{"compound": "LaNiRuB2", "space_group": "I-4m2", "method": "r2SCAN meta-GGA", "density [g/cc]": 7.36, "energy relative to competing phases [meV/atom]": 11, "cohesive energy per atom [eV per atom]": 5.99, "DOS(EF) [per eV per atom]": 0.39}
{"compound": "YCrO4", "space_group": "I41/amd", "method": "r2SCAN meta-GGA", "density [g/cc]": 4.31, "energy relative to competing phases [meV/atom]": -14, "cohesive energy per atom [eV per atom]": 6.00}
{"compound": "cubic KAlO2", "method": "r²SCAN+rVV10", "density [g/cc]": 2.58, "energy relative to competing phases [meV/atom]": 90, "cohesive energy per atom [eV per atom]": 5.35}
{"compound": "BaZnGa3", "space_group": "I4mm", "method": "r2SCAN meta-GGA", "density [g/cc]": 6.19, "energy relative to competing phases [meV/atom]": 13, "cohesive energy per atom [eV per atom]": 2.85, "DOS(EF) [per eV per atom]": 0.39}
{"compound": "rhombohedral BiAlO3", "space_group": "R3c", "method": "r2SCAN meta-GGA", "density [g/cc]": 8.49, "energy relative to competing phases [meV/atom]": 52, "cohesive energy per atom [eV per atom]": 5.13, "experiment": "density 8.201 g/cm³ (perovskite, from unit-cell volume)"}
{"compound": "CuHg2BS4", "space_group": "I-4", "method": "r²SCAN+rVV10", "density [g/cc]": 6.61, "energy relative to competing phases [meV/atom]": 34, "cohesive energy per atom [eV per atom]": 3.33}
{"compound": "SnTa2O6", "space_group": "Pnma", "method": "r2SCAN meta-GGA", "density [g/cc]": 7.73, "energy relative to competing phases [meV/atom]": 55, "cohesive energy per atom [eV per atom]": 6.71}
{"compound": "YTiO3F", "space_group": "C2/m", "method": "r2SCAN meta-GGA", "density [g/cc]": 4.16, "energy relative to competing phases [meV/atom]": 38, "cohesive energy per atom [eV per atom]": 6.78}
{"compound": "BaSnSi3O9", "space_group": "P-6c2", "method": "r2SCAN meta-GGA", "density [g/cc]": 4.12, "energy relative to competing phases [meV/atom]": -28, "cohesive energy per atom [eV per atom]": 6.10}
{"compound": "Cd2Sn2Sb3As", "space_group": "C2", "method": "r²SCAN+rVV10", "density [g/cc]": 5.73, "energy relative to competing phases [meV/atom]": 9, "cohesive energy per atom [eV per atom]": 2.71, "DOS(EF) [per eV per atom]": 0.00}
{"compound": "Sc5As2Se", "space_group": "Pnma", "method": "r2SCAN meta-GGA", "density [g/cc]": 4.80, "energy relative to competing phases [meV/atom]": 32, "cohesive energy per atom [eV per atom]": 4.82, "DOS(EF) [per eV per atom]": 0.65}
{"compound": "BaTi2O5", "space_group": "Cmce", "method": "r2SCAN meta-GGA", "density [g/cc]": 4.93, "energy relative to competing phases [meV/atom]": 54, "cohesive energy per atom [eV per atom]": 6.54, "experiment": "BaTi2O5 (monoclinic, C2): density 5.2 g/cm³ (single crystal)"}